Calculations on diffusion of the N vacancy along the (10-11) twin boundary in WC-type TaN with PBEsol (remark: not checked against measurements) yield a ΔE_seg (reference: same defect in bulk TaN, negative = segregation favored) of -1.36 eV.